Computed values

an isolated pair of neutral Ga and Br atoms (lowest electronic state found, head-on collision, by centre-of-mass energy) was studied in scalar-relativistic CCSD(T) (remark: not checked against measurements), where its distance of closest approach (at 1 eV) equals 1.723 Å, its distance of closest approach (at 3 eV) equals 1.657 Å, its distance of closest approach (at 10 eV) equals 1.509 Å, its distance of closest approach (at 30 eV) equals 1.301 Å, its distance of closest approach (at 100 eV) equals 1.033 Å and its distance of closest approach (at 300 eV) equals 0.809 Å.

an isolated pair of neutral Mo and Hg atoms (lowest electronic state found, head-on collision, by centre-of-mass energy) was studied in scalar-relativistic Hartree-Fock (remark: not checked against measurements), where its distance of closest approach (at 1000 eV) equals 0.739 Å and its distance of closest approach (at 3000 eV) equals 0.539 Å.

a free pair of neutral nitrogen and oxygen atoms (lowest electronic state found, head-on collision, by centre-of-mass energy) was studied in scalar-relativistic MP2 (remark: not checked against measurements), where its distance of closest approach (at 1 eV) equals 0.879 Å, its distance of closest approach (at 3 eV) equals 0.856 Å, its distance of closest approach (at 10 eV) equals 0.797 Å, its distance of closest approach (at 30 eV) equals 0.697 Å, its distance of closest approach (at 100 eV) equals 0.551 Å and its distance of closest approach (at 300 eV) equals 0.4018 Å.

an isolated pair of neutral Cl and W atoms (lowest electronic state found, head-on collision, by centre-of-mass energy) was studied in scalar-relativistic LDA (remark: not checked against measurements; lacks spin-orbit coupling, which matters here), where its distance of closest approach (at 1 eV) equals 1.670 Å, its distance of closest approach (at 3 eV) equals 1.616 Å, its distance of closest approach (at 10 eV) equals 1.490 Å, its distance of closest approach (at 30 eV) equals 1.304 Å and its distance of closest approach (at 100 eV) equals 1.053 Å.